First-principles data

compound & case & theory & remark & 2D density of O(film)···Mo(electrode) close contacts [per nm²] & shortest contact distance between film O and electrode Mo atoms [angstrom] & ⟨d⟩ of O(film)–Mo(electrode) contacts [angstrom] & 2D density of Hf(film)···Mo(electrode) close contacts [per nm²] & shortest contact distance between film Hf and electrode Mo atoms [angstrom] & ⟨d⟩ of Hf(film)–Mo(electrode) contacts [angstrom] \\
\hline
ferroelectric Pca2_1 HfO2(001) film sandwiched between Mo(110) electrodes under short-circuit conditions & 8 cation planes thick, bcc Mo strained to fit the film, abrupt single-domain model, polarization counted from cubic fluorite, with 1/2 N added for each outermost cation at its top interface, polarized toward the top interface, at the interface that the polarization points away from & r2SCAN+rVV10 & not checked against measurements & 19.1 & 2.07 & 2.19 & 28.0 & 2.93 & 3.42 \\